DFT results

formula, space group, system, functional, remark, E_f [eV]
orthorhombic WRu3O8, "Pmmm, No. 47", "neutral missing oxygen atom (site 4 of 4), 24-atom cell, from the pure elements", DFT-r2SCAN, "doubtful: the cells may differ in a second way, such as a distortion that only some of them made, so their differences needn't come from the stated change", 4.82
Zr2Al, I4/mcm, "neutral C interstitial, 24-atom cell, Al-rich", DFT (LDA), doubtful: it includes the strain energy of another functional's geometry, -0.58
wurtzite CdTe, P63mc, "neutral Cd interstitial, 36-atom cell, Cd-rich", r2SCAN+D4, doubtful: it includes the strain energy of another functional's geometry, 1.53
trigonal Ge6S3Se2Te, "P3m1, No. 156", "neutral tellurium-on-selenium antisite defect (site 1 of 2), 36-atom cell, from the pure elements", DFT-PBEsol, -, 0.48